SnSe, doped with 10^19.35 cm⁻³ Na, grown at 460 °C with anion share 1 | VASP (PBEsol with hybrid band edges) (remark: in holes, at the solubility limit) | log₁₀ of the upper limit on doping in cm⁻³ 19.95
Br2NbSe2 in P-1, (001) surface plane | HSE06, with the vacuum from r2SCAN+rVV10 | HSE06 ionisation potential (IP) 5.56 eV | hybrid-functional (HSE06) electron affinity at the most stable facet 3.79 eV
2H-molybdenum disulfide, (0001) surface plane | r2SCAN+rVV10 | γ_surf 0.19 J m-2
Ba4Bi2O in I4/mmm | PBE | magnetic moment per atom 0.00 μB per atom
SrPt2Sb2 in P4/nmm, (110) surface | r2SCAN | workfunction 3.85 eV
Ca3InNi5 in Imma, (010) surface plane, without spin polarization | r2SCAN | γ_surf 1.01 J m-2
PbZr3Si4O16 in C222 | r2SCAN+rVV10 | magnetic moment per atom 0.00 μB per atom
copper(I) vanadate in I-42m | r2SCAN+U | magnetic moment per atom 0.00 μB per atom
Cd-MOF-74 with Mn substituted at 3 of the six metal sites and F on the linker rings | Our DFT code (rVV10) | PH3 binding strength 75.4 kJ/mol | mass per unit volume 1.35 g cm⁻³ | PLD 11 angstrom
pyrochlore sodium antimonate | r2SCAN | computed minimum direct band gap 2.69 eV [measured: NaSbO3 (ilmenite, R-3): band gap 3.6 eV]
BaH5Na2Rb in C2 | HSE06 | computed VBM–CBM gap 4.15 eV
Au3BaPbSc4 in P4/nmm | r2SCAN | ΔE_f -0.79 eV per atom
Ca3Si4 in Imma | r2SCAN | crystallographic density D_x 2.49 g cm⁻³ | energy relative to competing phases 15 meV atom⁻¹ | cohesion energy 4.08 eV per atom | total DOS at the Fermi energy 0.32 per eV per atom
Pa3Sb in Pm-3m | PBE | average volume per atom 24.4 Å³ per atom
yttrium monochloride in R-3m | r2SCAN+rVV10 | crystallographic density D_x 3.74 g cm⁻³ | energy relative to competing phases 42 meV atom⁻¹ | cohesion energy 4.64 eV per atom | total DOS at the Fermi energy 0.60 per eV per atom
Pd/Au(111) at 50 °C with an interlayer of Pt and +2% strain on the slab | RPBE harmonic vibrations | frequency of the M–CO stretching mode for atop-bound CO 460 cm-1 | stretching frequency ν(C–O) for top-site CO 2050 cm-1
B2CPt2Sm in P4/mmm | r2SCAN | crystallographic density D_x 12.13 g cm⁻³ | energy relative to competing phases 68 meV atom⁻¹ | total DOS at the Fermi energy 0.31 per eV per atom
CoSi2 on Si, type B, 2/3 P in plane 2, doped to 3 × 10²⁰ cm⁻³ | Our DFT code (PBE) | electron barrier Φ_e -0.120 eV | interfacial separation energy 2.41 J m-2 | E_F depth into the slab bands 0.12 eV | base-10 logarithm of the contact resistivity to p-type material -8.18 Ω cm²
fourfold vacancy beside Sc and Al in polar HfO2 at Δμ(O) = −2 eV | Our DFT code (r2SCAN, Freysoldt) | first-electron trap depth 1.33 eV | E_relax for the first trapped electron 1.10 eV | effective correlation energy U_eff 0.409 eV | E_bind 1.71 eV
Co2GeTi in Fm-3m, (110) surface plane | RPBE | E_ad of H using RPBE -0.68 eV | E_ad of N using RPBE -1.38 eV | difference in energy of adsorption (H minus N) at the GGA-RPBE level 0.70 eV
langbeinite-type Cs2Mg2O12W3 | r2SCAN | magnetic moment per atom 0.00 μB per atom
Al2Ba3Ge2 in Immm | r2SCAN | magnetic moment per atom 0.00 μB per atom
rhombohedral LaOF in R-3m | HSE06 | computed minimum direct band gap 5.86 eV
TbAl3 in R-3m, interstitial H | r2SCAN (remark: 4f moments left out) | H binding energy (one added atom) -0.40 eV | ΔV on adding one H atom 4.6 Å³ | change in total magnetic moment of the cell on adding one H atom 0.00 μB
CaNd8S9F8 in I4/mmm | r2SCAN | mean surface energy of the equilibrium morphology 0.61 J m-2 | Wulff area fraction of the main facet family 47 % | flatness of the minimum-surface-energy crystal shape 2.15 | elongation of the Wulff shape 1 | sphericity Ψ of the equilibrium particle shape 0.82 | 5 nm particle formation energy -3.168 eV per atom
Zr3Si5/Si (3/3 Al in plane 1, doping 3 × 10²⁰ cm⁻³) | PBEsol | interfacial separation energy 2.43 J m-2 | E_F depth into the slab bands 0.00 eV
GaP, doped with 10^17.7 cm⁻³ Be, grown at 850 °C with anion share 0.45 and 10^−1 bar of hydrogen, annealed at 550 °C | Our DFT code (r2SCAN) | log10 of the free hole concentration p in cm⁻³ 17.64 | acceptor level above the valence band maximum 0.0392 eV | thermodynamic supersaturation -1.05 eV
Au2Nb3 in I4/mmm | r2SCAN+rVV10 | ΔE_f -0.20 eV per atom
AsBaS3 in C2/m | r2SCAN+rVV10 | average volume per atom 26.1 Å³ per atom
BeO4Rh2 in Fd-3m, (111) surface plane | r2SCAN (remark: may be polar) | γ_surf 1.65 J m-2
La2Si2Th in P4/mbm, (110) surface plane | r2SCAN+rVV10 | workfunction 2.81 eV
LuAcSi in I4/mmm | r2SCAN+rVV10 | ΔE_f -0.60 eV per atom